Q: What does DFT-r2SCAN give for Cs2AgF4 in No. 64?
A: The theoretical band gap is 0.7 eV.
As measured, Cs2AgF4 (phase not stated) has an optical gap of 2.2 eV (charge-transfer absorption, optical absorption).